Simulation summary

Nb2AsS10 [P21212] was studied in r2SCAN+rVV10 shifted to the HSE06 gap, where its refractive index at 589 nm (along a) equals 3.08, its refractive index at 589 nm (along b) equals 2.61 and its refractive index at 589 nm (along c) equals 2.66. AgMgF6 [P-1, #2] was studied in r2SCAN shifted to the HSE06 gap, where its refractive index at 589 nm (nearly perpendicular to the bc plane) equals 2.05, its refractive index at 589 nm (along b) equals 2.17 and its refractive index at 589 nm (at 24° from c) equals 2.30. Na4BaCl6 [Cmcm] was studied in r2SCAN+rVV10 shifted to the HSE06 gap, where its refractive index at 589 nm (along a) equals 1.67, its refractive index at 589 nm (along b) equals 1.66 and its refractive index at 589 nm (along c) equals 1.65. Li3CrH2O2 [Cmmm] was studied in r2SCAN shifted to the HSE06 gap, where its refractive index at 589 nm (along a) equals 1.90, its refractive index at 589 nm (along b) equals 1.98 and its refractive index at 589 nm (along c) equals 2.00. Within r2SCAN+U shifted to the HSE06 gap, BaLaFeO4 [Pnma, #62] is found to have a refractive index at 589 nm (along a) of 2.12, a refractive index at 589 nm (along b) of 2.14 and a refractive index at 589 nm (along c) of 2.16. YUO4 [R-3m, #166] was studied in r2SCAN+U shifted to the HSE06 gap, where its refractive index at 589 nm (across c) equals 2.22 and its refractive index at 589 nm (along c) equals 2.28. Within r2SCAN shifted to the HSE06 gap, K3Y2RhO6 [C2/m, #12] is found to have a refractive index at 589 nm (perpendicular to the ab plane) of 1.90, a refractive index at 589 nm (along a) of 2.02 and a refractive index at 589 nm (along b) of 2.02. Rb3Tl3HgF8 [R-3m, #166] was studied in r2SCAN shifted to the HSE06 gap, where its refractive index at 589 nm (across c) equals 1.70 and its refractive index at 589 nm (along c) equals 1.71. K2Mn(SeO4)2·2H2O [P-1, #2] was studied in r2SCAN+U shifted to the HSE06 gap, where its refractive index at 589 nm (at 18° from c) equals 1.62, its refractive index at 589 nm (at 61° from b) equals 1.66 and its refractive index at 589 nm (at 29° from a) equals 1.66. Within r2SCAN+rVV10 shifted to the HSE06 gap, Cs3RbNp2Se6 [C2/m, #12] is found to have a refractive index at 589 nm (at 8° from c) of 2.32, a refractive index at 589 nm (at 4° from b) of 2.43 and a refractive index at 589 nm (nearly perpendicular to the bc plane) of 2.78. GaCrSe3 [P21/m, #11] was studied in r2SCAN+rVV10 shifted to the HSE06 gap, where its refractive index at 589 nm (at 26° from c) equals 3.28, its refractive index at 589 nm (at 33° from a) equals 3.61 and its refractive index at 589 nm (along b) equals 3.64. Within r2SCAN+U shifted to the HSE06 gap, Ag3MnO4 [C2/c] is found to have a refractive index at 589 nm (along b) of 2.82, a refractive index at 589 nm (at 14° from a) of 2.86 and a refractive index at 589 nm (at 42° from c) of 3.05. Zn2V3O8 [P63mc, #186] was studied in r2SCAN+U shifted to the HSE06 gap, where its refractive index at 589 nm (across c) equals 2.78 and its refractive index at 589 nm (along c) equals 2.26. Within r2SCAN shifted to the HSE06 gap, calcium ferrite-type CaAl2O4 [Pnma, #62] is found to have a refractive index at 589 nm (along a) of 1.79, a refractive index at 589 nm (along b) of 1.78 and a refractive index at 589 nm (along c) of 1.78. Experimentally, CaAl2O4 (P21/c) has a refractive index of 1.643 (at 589 nm) and a refractive index of 1.643 (at 589 nm, single value). Within r2SCAN shifted to the HSE06 gap, K2Ca2IrO6 [C2/m, #12] is found to have a refractive index at 589 nm (nearly perpendicular to the ab plane) of 2.09, a refractive index at 589 nm (at 4° from a) of 2.23 and a refractive index at 589 nm (along b) of 2.35. Within r2SCAN shifted to the HSE06 gap, KLi2RhF6 [C2/c] is found to have a refractive index at 589 nm (at 16° from a) of 1.50, a refractive index at 589 nm (along b) of 1.53 and a refractive index at 589 nm (at 15° from c) of 1.54.